Ta6C3N (#146), Ge-on-C substitution (site 3 of 3), 1/12 substitution
functional: r2SCAN meta-GGA
density of states within about 0.4 eV of the Fermi level: 0.362 states/eV per atom

Ti6Cr2C3N5 (#1), P-on-N substitution (site 4 of 5), 1/10 substitution
functional: HSE06 hybrid DFT
density of states within about 0.4 eV of the Fermi level: 0.184 states/eV per atom
spin polarisation near the Fermi level: -31.27 %
net spin moment of the cell: 8.179 μB
largest spin moment on one atom: 2.382 μB

TaNb4CN4 (#107), neutral Nb vacancy (site 1 of 4), 50-atom supercell
functional: r2SCAN meta-GGA
remark: doubtful: the average over energy may be far from the value at the Fermi level itself, and can even change the other way
density of states within about 0.4 eV of the Fermi level: 0.353 states/eV per atom

AgBiF5 (C2/c), Cu substituting for Ag, 1 in 4
functional: HSE06 hybrid DFT
remark: doubtful: the cells may be in different spin or electronic states, so their differences needn't come from the stated change
density of states within about 0.4 eV of the Fermi level: 0.000 states/eV per atom

Sc6RuTe2 (#157)
functional: DFT (PBEsol)
density of states within about 0.4 eV of the Fermi level: 0.963 states/eV per atom

VCrPt6 (#123), Ag-on-Pt substitution (next to 8 Pt and 4 V), 1/24 substitution
functional: DFT (PBEsol)
density of states within about 0.4 eV of the Fermi level: 0.955 states/eV per atom
spin polarisation near the Fermi level: 59.11 %
net spin moment of the cell: 15.82 μB
largest spin moment on one atom: 2.979 μB

W2TiMoSi4 (#25)
functional: DFT (PBEsol)
density of states within about 0.4 eV of the Fermi level: 0.528 states/eV per atom

Ti3PtC2 (#194)
functional: TM
density of states within about 0.4 eV of the Fermi level: 0.541 states/eV per atom